First-principles data

hydroxylated (-111) face of monoclinic-phase HfO<sub>2</sub> bearing 2.3 terminal and 2.3 bridging OH groups per square nanometer, Hf atom (in Br3Hf; bonded to 3 Br, and to 3 O of the surface) of reacted HfBr4 (split into Br3Hf (on Hf and O) and Br (on Hf)), θ = 0.76 nm⁻² by PBEsol ΔSCF on r2SCAN+rVV10 geometries (remark: its lab check passed, but had no case like this; its calibration, in a metal, may not carry over; other products may be lower; less sure for a transition metal in a compound) => Hf 4f7/2 BE (vs. E<sub>vac</sub> of the adsorbate-free surface, one-point calibration to experiment) 21.75 eV